* m-ZrO2, nearest-neighbor La_Zr–Si_Zr pair, charge 0, spin 1/2, about C1 symmetry, nucleus: Si with 4 O at 1.63 to 1.69 Å, part of the defect, 3.07 Å from the atom with the most spin: DD-PBE0 on HSE06 geometries (remark: a lower, rearranged state exists; the isotropic part lacks core polarization) isotropic HFCC of ²⁹Si 9.50 MHz, b(²⁹Si) (A∥ = a + 2b) -0.42 MHz
* adsorbed rhenium cluster of 4 atoms on clean GaN(10-10), lowest-energy geometry found, no chemical reaction with the support: GGA-PBEsol (remark: the same calculation in r2SCAN+rVV10 missed its lab check) ΔE per atom relative to bulk metal 3.02 eV, per-atom atomisation energy of the adsorbed cluster into gas-phase atoms, leaving the clean slab 5.77 eV
* a-InGaZnO (In:Ga:Zn = 2:3:1), In atom (bonded to 6 O at 2.09 to 2.45 Å), pristine, quenched model 5: LAK on r2SCAN geometries (remark: such values missed their lab check, which had only other elements; a learned potential made the glass) indium-115 quadrupolar coupling C_Q 269 MHz
* amorphous Ga2O3 (a-Ga2O3), O atom (neighbours Ga at 1.84 Å (which has 4 O), Ga at 1.85 Å (4 O), Ga at 2.11 Å (6 O); 3.77 Å from the defect) at an O vacancy (charge +2; the missing O was bonded to 3 Ga; nearest metals Ga at 1.6 Å, Ga at 2.5 Å, Ga at 2.7 Å, Ga at 3.2 Å and Ga at 3.3 Å): HSE06 ΔSCF on r2SCAN geometries (remark: not checked against measurements; a learned potential made the glass; without the cell's charged background, about 0.2 eV higher per unit of positive charge) O 1s core-level binding energy shift relative to the O average in the defect-free film 0.09 eV
* V_O–F complex near the a-ZrO2/a-Al2O3 interface, at a depth of 0.1 Å in amorphous Al2O3 from interface 1: HISS (remark: one site in one model; a metastable level in HSE06; the glass itself may hold the carrier; the defect moves or rebonds away from this site; includes a wider rearrangement of the stack; the same calculation in HSE06 missed its lab check) thermodynamic transition level ε(+2/+1) relative to the valence band maximum of amorphous ZrO2 0.75 eV, thermodynamic transition level ε(+1/0) relative to the valence band maximum of amorphous ZrO2 5.24 eV
* CH3C(C)NC adsorbed on Al/Co-terminated CoAl(110) precovered with 14.3 Al per nm², 0.91 nm² cell: r2SCAN+rVV10//rev-vdW-DF2 (remark: the same calculation in rev-vdW-DF2 missed its lab check on clean surfaces; the energy of spin polarization is rev-vdW-DF2's; the program warned about an electronic state; the slab's lower magnetic state isn't used) adsorption energy relative to that on the clean surface (positive = destabilized) 0.93 eV
* rutile MgF2 (P42/mnm), Ba on Mg's site, in the growth that favours it most, with chemical potentials relative to the elements of -1.15 eV for Ba and 0 eV for Mg: r2SCAN with HSE06 band edges + a polaron self-interaction correction (remark: not converged with the cell's size; not checked against measurements) defect formation energy ΔHD,q (q = +1, EF = EV) 0.95 eV
* cyclopentadiene adsorbed on Ir(100): detailed balance with unit sticking on r2SCAN+rVV10//rev-vdW-DF2 (remark: the same calculation in rev-vdW-DF2 missed its lab check on binding energies) log10 k_des (s⁻¹) at 200 °C -17.5, log10 k_des (s⁻¹) at 300 °C -11.2, log10 k_des (s⁻¹) at 400 °C -6.8
* H-terminated Si(110) (one H per surface Si atom), etch step H2O2(g) → H2O (near the surface, with no covalent bond to it) + O (on the site's own Si and its neighbour Si), with the surface's Si-Si parted (the first reaction of H2O2 near the Si-Si back bond of (*Si)(*SiH)SiF2; once the site has reacted with 1 HF), 1.25 nm² surface cell: HSE06-D3(BJ)//r2SCAN+rVV10 with a CCSD(T) cluster correction (remark: not checked against measurements) initial-state adsorption energy Ead (negative for binding) -0.29 eV, energy of reaction (infinitely separated reactants to product) -5.79 eV
* rutile (TiO2), Co_Ti, net spin moment: 2 μB for charge +1, 1 μB for charge 0: HISS (remark: one charge is never the lowest (negative U); the same atoms are lower as another defect; a lower electronic state was found; depends on the cell's size; such values missed their lab check) photon energy of vertical emission on electron capture at charge +1, if radiative 1.45 eV
* tetragonal rutile SnO2, Cr_Sn, net spin moment: 1 μB for charge +1, 2 μB for charge 0: HISS (remark: the spin is unsure; such values missed their lab check) emission linewidth at 0 K for electron capture by the +1 charge state 0.56 eV
* bulk SiGe (F-43m) in which 3.12% of the silicon sites are occupied by zinc (impurity density 7.3×10²⁰ cm⁻³), atomically ordered alloy, neutral dopants on a regular lattice, r2SCAN cell of the dopant-free crystal, SOC off: r²SCAN (remark: not checked against measurements) valence band maximum relative to the Fermi level in the undoped crystal with the same hole density and a uniform neutralising background 0.447 eV